Task: estimate the r²SCAN result for orthorhombic La<sub>4</sub>Ir<sub>3</sub>Ge [Pmm2].
Answer: formation enthalpy -0.8 eV/atom

Q: What does r²SCAN give for cubic Mg<sub>16</sub>TiAl<sub>12</sub> [I-43m] (remark: the magnetic order is undecided)?
A: The net magnetization is 0.0 μB/atom.

Task: estimate the r²SCAN result for tetragonal Ti<sub>6</sub>C<sub>2</sub>N [P4<sub>2</sub>/mnm].
Answer: formation enthalpy -1.0 eV/atom

Task: estimate the Boltzmann equation in r²SCAN+rVV10 result for orthorhombic Sr<sub>2</sub>CaAs<sub>2</sub> [Ibam].
Answer: wave-like tunneling fraction of the lattice thermal conductivity at 300 K from the Boltzmann transport equation with r2SCAN 11.28 %, maximum-to-minimum directional phonon thermal conductivity ratio at 300 K from vdW-corrected r²SCAN 1.34, κ<sub>lat</sub> along the lowest-conductivity axis (T = 300 K, r2SCAN+rVV10) 1.35 W/(m·K), mode-averaged phonon linewidth normalized by frequency at 300 K in r2SCAN with van der Waals corrections 2.9 % and directionally averaged lattice thermal conductivity κ<sub>L</sub> at 300 K from the r2SCAN phonon BTE 1.62 W/(m·K)

Task: estimate the r²SCAN+rVV10 result for orthorhombic Zn<sub>2</sub>TaN<sub>3</sub> [Cmc2<sub>1</sub>].
Answer: mass per unit volume 7.85 g/cm^3, formation energy with respect to competing phases -100 meV per atom and cohesive energy E<sub>c</sub> 5.07 eV/atom

Q: What does r²SCAN give for Ba2TeCl2 [P-3m1]?
A: The BTE-calculated LTC along the a axis at 300 K using r2SCAN is 2.61 W/(m·K), the lattice thermal conductivity along the b axis at 300 K (BTE, r2SCAN) is 2.61 W/(m·K), the c-axis κ<sub>lat</sub> at 300 K from first-principles Boltzmann transport (r²SCAN) is 2.73 W/(m·K), the thermal-conductivity-weighted median phonon mean free path at 300 K from r2SCAN BTE calculations is 22.3 nm, the isotopically pure average lattice thermal conductivity at 300 K (r2SCAN, BTE) is 2.67 W/(m·K) and the relative weight of four-phonon processes in the scattering of heat-conducting phonons at 300 K (r2SCAN Boltzmann transport) is 10.3 %.

Q: What does r²SCAN give for monoclinic Ag<sub>2</sub>MgSiSe<sub>4</sub> [Pc]?
A: The net magnetization is 0.0 μB/atom.

Task: estimate the r²SCAN result for Ru2TcGa [Fm-3m].
Answer: net magnetization 0.0 μB/atom

Q: What does r²SCANh, of the electrons alone, at long wavelengths give for AlTaO4 [Pbcn]?
A: The n<sub>max</sub> − n<sub>min</sub> is 0.099 and the refractive index is 2.072.

Task: estimate the r²SCAN result for monoclinic HgCd<sub>2</sub>S<sub>3</sub> [Cc].
Answer: average volume per atom 26 Å3/atom

Q: What does r²SCAN give for L12 MgAg<sub>3</sub> [Pm-3m]?
A: The λ⟨ω²⟩ (r2SCAN) is 53 meV² and the logarithmic moment ω<sub>log</sub> of the Eliashberg spectral function at the r2SCAN level is 12.8 meV.

Q: What does r²SCAN, with independent particles give for tetragonal LaFeSi [P4/nmm] (gap: HSE06, wavelength: 365, period: 100, width: 30, height: 150)?
A: The n (film, λ = 365 nm) is 3.01 and the k (film, λ = 365 nm) is 2.34.

Q: What does MPB, on r²SCAN with the gap of HSE06 give for monoclinic Sr<sub>2</sub>TiO(AsO<sub>4</sub>)<sub>2</sub> [P2<sub>1</sub>/c]?
A: The lower wavelength bound of a waveguide's anomalous-dispersion regime is 663 nm.

Task: estimate the DD-r²SCANH with spin-orbit coupling result for rhombohedral Ca<sub>2</sub>PI [R-3m].
Answer: computed bandgap energy 2.9 eV

Q: What does DD-r²SCANH with spin-orbit coupling give for rhombohedral LaCuTe<sub>2</sub> [R-3m]?
A: The smallest vertical gap relative to the band gap E<sub>g</sub>, both from DD-r2SCANH is 0.67 eV.

Task: estimate the r²SCAN result for cubic Ag<sub>3</sub>ZnIn [P2<sub>1</sub>3].
Answer: median-to-maximum ratio of the plasma frequencies along the three principal axes 1, α<sub>sol</sub> (flat surface) 25 %, visible light transmittance of a film 10 nm thick 16 %, plasmonic quality factor −ε<sub>1</sub>/ε<sub>2</sub> at 633 nm 0.78, spectral reflectance at 633 nm 76 % and reflectance contrast between polarisations at 633 nm 0 points

Q: What does TASK give for hexagonal Sr<sub>3</sub>AsP<sub>2</sub> [P-62m]?
A: The computed offset of the lowest direct gap above the band gap from the TASK meta-GGA is 0.62 eV.

Task: estimate the GGA-PBEsol result for the (114) surface of MoB [I41/amd].
Answer: WF 4.6 eV

Task: estimate the linear response in r²SCAN result for rhombohedral Hf<sub>4</sub>C<sub>3</sub>N [R-3m].
Answer: r2SCAN electron-phonon coupling strength 0.31

Q: What does r²SCAN give for Mg2PdIn2 [I4/mmm]?
A: The computed bandgap energy is 0.0 eV.

Q: What does r²SCAN+U give for orthorhombic TiV<sub>2</sub>O<sub>4</sub> [Cmmm]?
A: The mass per unit volume is 4.59 g/cm^3 and the formation energy with respect to competing phases is 56 meV per atom.

Q: What does r²SCAN+U give for triclinic GdCuW<sub>2</sub>O<sub>8</sub> [P-1]?
A: The shear modulus G is 45 GPa and the Young's modulus of elasticity is 120 GPa.

Task: estimate the r²SCAN result for orthorhombic Dy<sub>3</sub>GaTe<sub>2</sub> [Immm].
Answer: bulk modulus B<sub>0</sub> 62 GPa

Q: What does r²SCAN0 give for cubic La<sub>3</sub>In<sub>5</sub>O<sub>12</sub> [Ia-3d]?
A: The computed bandgap energy is 4.8 eV.

Q: What does r²SCAN+rVV10 give for the (21-31) hexagonal tantalum disilicide surface?
A: The E<sub>surf</sub> is 2.5 J/m².

Task: estimate the r²SCAN with the gap of HSE06, with independent particles result for orthorhombic Cu<sub>2</sub>ZnIn<sub>2</sub>S<sub>5</sub> [C222<sub>1</sub>].
Answer: max. principal RI (λ = 1310 nm) 2.70

Task: estimate the r²SCAN result for tetragonal Zr<sub>4</sub>N<sub>5</sub> [I4/m].
Answer: net magnetization 0.0 μB/atom

Q: What does r²SCAN give for orthorhombic MgCoNi [Imma]?
A: The largest atomic magnetic moment is 1.86 Bohr magnetons, the magnetic polarization J is 0.62 T, the abs((N_↑ − N_↓)/(N_↑ + N_↓)) at E<sub>F</sub> is 39 % and the energetic preference for ferromagnetism over the lowest-lying alternative ordering is 25 meV per magnetic atom.

Q: What does DD-RSH-CAM with spin-orbit coupling give for monoclinic SrZnAs<sub>2</sub>O<sub>7</sub> [P2<sub>1</sub>/c]?
A: The computed difference between the lowest direct and fundamental band gaps (E<sub>dir</sub> − E<sub>g</sub>) in DD-RSH-CAM is 0.00 eV.

Task: estimate the r²SCAN result for the (112) orthorhombic SrCaTl surface [Pnma].
Answer: WF 2.9 eV

Task: estimate the r²SCAN result for the (101) orthorhombic TbFeB surface [Pnma].
Answer: E<sub>surf</sub> 1.4 J/m²

Task: estimate the HSE result for trigonal Mg<sub>3</sub>SeS<sub>2</sub> [P-3m1].
Answer: net magnetization 0.0 μB/atom